First-principles data

Q: What does TASK give for O vacancy in the vicinity of the a-In3GaZn2O8/a-Al2O3 interface (2.6 Å into the amorphous In3GaZn2O8 from interface 1) (remark: one site in one model; the glass itself may hold the carrier; the defect moves or rebonds away from this site; a lower structure may be missing; the same calculation in HSE06 missed its lab check)?
A: The (+2/0) charge transition level above the VBM of amorphous In3GaZn2O8 is 1.30 eV.

Task: estimate the TASK result for V_O plus 2 N replacing 2 neighboring O, near the a-HfO2/a-In3GaZn2O8 heterointerface (0.1 Å into the amorphous HfO2 from interface 1) (remark: one site in one model; the glass itself may hold the carrier; the defect moves or rebonds away from this site; an unsure charge correction; the same calculation in HSE06 missed its lab check).
Answer: (+4/+3) charge transition level above the VBM of amorphous In3GaZn2O8 0.40 eV